Simulation summary

* BaGa2Si2 in Cmcm: DFT-r2SCAN C44 32.2 GPa, C55 50.7 GPa, C66 35.4 GPa
* PbUHfO6 in P-31c: DFT-r2SCAN electric field gradient Vzz at Pb -2.33 ×10²¹ V/m², EFG asymmetry (Pb) 0.00, electric field gradient Vzz at U 39.2 ×10²¹ V/m², EFG asymmetry (U) 0.00, electric field gradient Vzz at Hf 8.76 ×10²¹ V/m², EFG asymmetry (Hf) 0.00
* MnPa2Se6 in P2_1/c: DFT-r2SCAN electric field gradient Vzz at Mn 1.93 ×10²¹ V/m², EFG asymmetry (Mn) 0.25, Mn quadrupolar coupling magnitude 15.4 MHz, highest-frequency Mn NQR line 4.55 MHz
* CaRhPtSi2 in I-4m2: DFT-r2SCAN D(EF) with spin-orbit interaction 0.44 per eV per atom, spin-orbit-corrected cohesive energy E_coh 5.36 eV per atom
* Nb14AlSn in P4/mmm: DFT-r2SCAN volume 18 A^3/atom
* BaGaAsF in P4/nmm: DFT-r2SCAN calculated energy gap 0.0 eV
* La2Co3 in Immm: DFT-r2SCAN DOS(EF) 0.57 per eV per atom
* Y2Zn3Al in Fmmm: DFT-r2SCAN ε2^inter(3 eV) 7.7, ε2^inter(5 eV) 8.8
* Li3MnAl2O6 in P-1: r²SCAN+U electric field gradient Vzz at Mn 6.28 ×10²¹ V/m², EFG asymmetry (Mn) 0.24, Mn quadrupolar coupling magnitude 50.1 MHz, highest-frequency Mn NQR line 14.9 MHz
* Sc4Pt7Si2 in Pbam: DFT-r2SCAN B0 178 GPa
* Tb3Cu4Sn4 in Immm: DFT-r2SCAN ωp 3.16 eV, r.m.s. Fermi speed 6.47 ×10⁵ m/s, ρ0λ product 33.7 ×10⁻¹⁶ Ω m², minimum plasma energy ħω_p 2.49 eV, highest plasma frequency ωp in any direction 3.82 eV, resistivity–mean free path product along the best axis 24.3 ×10⁻¹⁶ Ω m²
* Sr2Cu4SnAs3 in P-4m2: DFT-r2SCAN strontium 4d density of states at the Fermi energy per eV per strontium atom 0.18, copper 3d density of states at the Fermi energy per eV per copper atom 0.18, tin 5s density of states at the Fermi energy per eV per tin atom 0.078, tin 5p density of states at the Fermi energy per eV per tin atom 0.50, arsenic 4s density of states at the Fermi energy per eV per arsenic atom 0.028, arsenic 4p density of states at the Fermi energy per eV per arsenic atom 0.44